Compound  Space group  Case  Theory  Remark  Result
trigonal AlGa$_2$PAs$_2$(11$\bar{2}$0) surface  P3m1  5.9 Å slab  DFT (LDA)  -  ionization energy 5.33 eV
L10 iron palladium(110) surface  -  9.4 Å slab  RPBE  -  density of states within about 0.2 eV of the Fermi level 0.858 states/eV per atom; spin polarisation near the Fermi level -59.26 %; largest spin moment on one atom 3.082 μB
monoclinic ordered BiSbTe$_{1.5}$Se$_{1.5}$  Pm  -  PBE0  doubtful: it includes the strain energy of another functional's geometry  energy of mixing from BiSbTe3 and BiSbSe3 in the R3m structure 19.72 meV/atom
monoclinic ordered Sn$_{0.5}$Si$_{0.5}$O$_2$(010) surface  Pc  16.0 Å slab  HSE06@PBE  -  electron affinity 5.16 eV
PbBr2  Pnma  sheet, 2 layers  DFT (LDA)  -  mean electron mass 0.31 m_e
rhombohedral ordered LiTa$_{0.5}$Nb$_{0.5}$O$_3$  R3  -  DFT (PBE)  -  density 5.874 g/cm³; mean distance to the nearest neighbour 1.940 Å; mean distance from Ta to its 6 nearest neighbours 2.013 Å; mean distance from Nb to its 6 nearest neighbours 2.012 Å
ZrSnS$_4$  -  sheet  hybrid DFT (HSE06)  -  computed band gap 1.12 eV
orthorhombic CoFeN  Pmn2$_1$  -  DFT (PBE)  -  net moment 0.41 μB/atom
trigonal ordered In$_{0.5}$Al$_{0.5}$Sb$_{0.5}$As$_{0.5}$  P3m1  -  LDA (VWN)  -  computed gap between filled and empty levels 0.000 eV
tetragonal NiTiSi$_2$  P4/mmm  -  DFT (LDA)  -  lattice constant a 3.749 Å; lattice constant c 3.466 Å
Cs2PdC2  P-3m1  (11-20) surface, 8.6 Å film  DFT (PBE)  -  ionization energy 2.42 eV
rhombohedral GaInZn$_3$O$_6$  R3m  Cd-on-In substitution (Cd$_{\mathrm{In}}$), on 1 of 4 sublattice sites  revPBE+D3(BJ)  doubtful: it includes the strain energy of another functional's geometry  substitution energy 2.93 eV
monoclinic ordered Ta$_{0.25}$Nb$_{0.75}$P  C2  O-on-P substitution (O$_{\mathrm{P}}$) (site 3 of 3), on 1 of 16 sublattice sites  DFT (r2SCAN)  -  substitution energy -0.33 eV
ordered Ta$_{0.5}$Nb$_{0.5}$C  -  (10-10) film, approximately 8 Å thick  DFT (r2SCAN)  -  computed band gap 0.00 eV
trigonal Ni$_2$Co(0001) surface  P$\bar{3}$m1  6.0 Å slab  DFT (LDA)  -  density of states within about 0.2 eV of the Fermi level 1.428 states/eV per atom; spin polarisation near the Fermi level -79.59 %; largest spin moment on one atom 1.683 μB
monoclinic Au$_4$Ti  C2/m  Cu-on-Au substitution (Cu$_{\mathrm{Au}}$), on 1 of 24 sublattice sites  DFT (PBEsol)  -  substitution energy 0.20 eV
gamma-CuTi-type AgZr  -  Au-on-Ag substitution (Au$_{\mathrm{Ag}}$), on 1 of 16 sublattice sites  DFT (r2SCAN)  -  density of states within about 0.4 eV of the Fermi level 0.521 states/eV per atom
trigonal GeSi$_2$  P3m1  -  DFT (LDA)  -  lattice constant a 3.854 Å; lattice constant c 19.13 Å
NbWS3Se  P3m1  As substituting for S (site 2 of 3), 1 in 12  PBE+D3(BJ)  -  lattice constant a 3.274 Å; lattice constant c 12.03 Å; mean distance from the doped site to its 3 nearest neighbours 2.544 Å; change in volume per atom 0.022 %
tetragonal MnZrSr$_2$O$_6$  P4/mmm  -  DFT (LDA)  doubtful  density of states within about 0.4 eV of the Fermi level 0.164 states/eV per atom; spin polarisation near the Fermi level 85.75 %
monoclinic ordered Hf$_{0.2}$Zr$_{0.8}$N  C2/m  O-on-N substitution (O$_{\mathrm{N}}$) (site 2 of 3), on 1 of 15 sublattice sites  MS2  -  density of states within about 0.4 eV of the Fermi level 0.312 states/eV per atom
beta-AuTi$_3$  -  Pt-on-Au substitution (Pt$_{\mathrm{Au}}$), on 1 of 8 sublattice sites  WC  -  density of states within about 0.4 eV of the Fermi level 1.148 states/eV per atom
hexagonal TaMoS$_4$  P$\bar{6}$m2  neutral H at an interstitial site (H$_{\mathrm{i}}$), 24 atoms per supercell  rev-vdW-DF2  -  largest shift of a host atom 0.039 Å
PdSi (palladium monosilicide)  -  (001) film, ≈12 Å thick, Si → Ge substitution at the outermost Si sites  DFT (r2SCAN)  -  work function 4.57 eV
monoclinic Nb$_2$OSi  C2  -  DFT (PBEsol)  -  volume 13.6 Å³/atom
trigonal ordered Mg$_{0.25}$Zn$_{0.75}$O  P3m1  -  DFT (LDA)  -  lattice constant a 3.213 Å; lattice constant c 10.25 Å; density 5.155 g/cm³; mean distance to the nearest neighbour 1.950 Å; shortest distance between two atoms 1.941 Å
tetragonal SnPb$_4$Se$_5$(100) surface  I4/mmm  8.8 Å slab  DFT (PBE)  -  mean distance to the nearest neighbour 2.869 Å; distance between the film's outermost nuclei 6.602 Å; shortest distance between two atoms 2.818 Å
Ba2CoMnO5  P4/mmm  -  WC  -  energy of formation -2.20 eV/atom
PdNiSi2  P21/m  (001) surface, 5.8 Å film  MACE-MPA-0 (machine-learned potential)  -  surface energy 1.49 J/m2
cubic TiSnSrBaO$_6$  F$\bar{4}$3m  -  SevenNet-0+D3(BJ) (machine-learned potential)  -  elastic Debye temperature 546.9 K
orthorhombic ordered Ge$_{0.25}$Si$_{0.75}$  Pmn2$_1$  neutral Ge vacancy (V$_{\mathrm{Ge}}$), 32 atoms per supercell  optB88-vdW  -  computed gap between filled and empty levels 0.000 eV
monoclinic ordered Sc$_{0.5}$Ga$_{0.5}$N  C2/m  -  PET-OMAD-S (machine-learned potential)  -  volume 10.3 Å³/atom